Task: estimate the r2SCAN+rVV10 result for K3 Np1 Sb2 Te6 (space group C2/m).
Answer: average net Bader charge per K atom 0.79 e, average net Bader charge per Np atom 1.67 e, average net Bader charge per Sb atom 0.75 e and average net Bader charge per Te atom -0.92 e

Task: estimate the r²SCAN result for Pd9 Sc2 Te1 (space group P4/mmm).
Answer: average net Bader charge per Sc atom 1.67 e, average net Bader charge per Pd atom -0.41 e and average net Bader charge per Te atom 0.32 e

Task: estimate the r²SCAN result for C1 Ta3 (space group R-3m).
Answer: average net Bader charge per Ta atom 0.66 e and average net Bader charge per C atom -1.97 e

Q: What does r²SCAN give for Si3As4 (space group P-43m)?
A: The average net Bader charge per Si atom is 1.00 e and the average net Bader charge per As atom is -0.75 e.

Q: What does r2SCAN+rVV10 give for CH7N5O3 (space group P-1)?
A: The average net Bader charge per C atom is 1.84 e, the average net Bader charge per H atom is 0.48 e, the average net Bader charge per O atom is -0.59 e and the average net Bader charge per N atom is -0.68 e.

Task: estimate the r²SCAN result for C14 Cl9 Pr14 (space group Pc).
Answer: average net Bader charge per Pr atom 1.72 e, average net Bader charge per C atom -1.18 e and average net Bader charge per Cl atom -0.84 e

Task: estimate the r²SCAN result for F6 Hf1 Mg1 (space group R-3).
Answer: average net Bader charge per Mg atom 1.81 e, average net Bader charge per Hf atom 2.95 e and average net Bader charge per F atom -0.79 e

Task: estimate the r²SCAN result for Cu2 Mn1 Se8 Ti3 (space group R-3m).
Answer: average net Bader charge per Cu atom 0.49 e, average net Bader charge per Mn atom 1.18 e, average net Bader charge per Ti atom 1.70 e and average net Bader charge per Se atom -0.91 e

Q: What does r²SCAN give for Sc3 Se2 Si1 (space group Immm)?
A: The average net Bader charge per Sc atom is 1.62 e, the average net Bader charge per Si atom is -1.96 e and the average net Bader charge per Se atom is -1.44 e.

Q: What does r²SCAN give for K1 Na1 O5 Si2 (space group P21/c)?
A: The average net Bader charge per K atom is 0.88 e, the average net Bader charge per Na atom is 0.89 e, the average net Bader charge per Si atom is 3.32 e and the average net Bader charge per O atom is -1.68 e.

Q: What does r2SCAN+rVV10 give for FrRb2Ag3P2 (space group R-3m)?
A: The average net Bader charge per Fr atom is 0.74 e, the average net Bader charge per Rb atom is 0.75 e, the average net Bader charge per Ag atom is -0.10 e and the average net Bader charge per P atom is -0.97 e.

Q: What does r²SCAN give for CsCO2N5 (space group C2/c)?
A: The average net Bader charge per Cs atom is 0.92 e, the average net Bader charge per C atom is 1.42 e, the average net Bader charge per O atom is -0.50 e and the average net Bader charge per N atom is -0.27 e.

Q: What does r²SCAN give for Hf9 Ni11 (space group I4/m)?
A: The average net Bader charge per Hf atom is 1.51 e and the average net Bader charge per Ni atom is -1.23 e.

Q: What does r²SCAN give for Ba4 O15 Sn5 Sr1 (space group P4/mmm)?
A: The average net Bader charge per Ba atom is 1.58 e, the average net Bader charge per Sr atom is 1.65 e, the average net Bader charge per Sn atom is 2.60 e and the average net Bader charge per O atom is -1.40 e.

Task: estimate the r²SCAN result for YNb2Fe2 (space group I4/mmm).
Answer: average net Bader charge per Y atom 1.63 e, average net Bader charge per Nb atom 0.45 e and average net Bader charge per Fe atom -1.26 e

Q: What does r²SCAN give for La1 Ni2 Si1 (space group Cmcm)?
A: The average net Bader charge per La atom is 1.46 e, the average net Bader charge per Ni atom is -0.67 e and the average net Bader charge per Si atom is -0.13 e.

Task: estimate the r²SCAN result for Bi1 In2 O8 Ta1 (space group Cmmm).
Answer: average net Bader charge per Bi atom 2.64 e, average net Bader charge per In atom 2.04 e, average net Bader charge per Ta atom 3.07 e and average net Bader charge per O atom -1.22 e

Task: estimate the r²SCAN result for Au1 Ca1 Si1 (space group C2/m).
Answer: average net Bader charge per Ca atom 1.41 e, average net Bader charge per Au atom -1.20 e and average net Bader charge per Si atom -0.21 e

Task: estimate the r²SCAN result for GaHfF5 (space group C2/c).
Answer: average net Bader charge per Ga atom 0.92 e, average net Bader charge per Hf atom 2.92 e and average net Bader charge per F atom -0.77 e

Task: estimate the r²SCAN result for Au4 Ca2 Pd3 (space group Fmmm).
Answer: average net Bader charge per Ca atom 1.45 e, average net Bader charge per Pd atom -0.32 e and average net Bader charge per Au atom -0.48 e

Task: estimate the r2SCAN+rVV10 result for C4H6CdO6 (space group P-1).
Answer: average net Bader charge per Cd atom 1.42 e, average net Bader charge per H atom 0.46 e, average net Bader charge per C atom 0.83 e and average net Bader charge per O atom -1.25 e

Q: What does r²SCAN give for pyrite-type silicon diarsenide (space group Pa-3)?
A: The average net Bader charge per Si atom is 1.05 e and the average net Bader charge per As atom is -0.53 e.

Q: What does r2SCAN+rVV10 give for C16H12F3NO2 (space group P-1)?
A: The average net Bader charge per C atom is 0.12 e, the average net Bader charge per H atom is 0.07 e, the average net Bader charge per O atom is -0.49 e, the average net Bader charge per N atom is 0.36 e and the average net Bader charge per F atom is -0.68 e.

Q: What does r²SCAN give for B1 Rh6 Si1 Y2 (space group Fm-3m)?
A: The average net Bader charge per Y atom is 1.81 e, the average net Bader charge per Rh atom is -0.81 e, the average net Bader charge per Si atom is 1.13 e and the average net Bader charge per B atom is 0.07 e.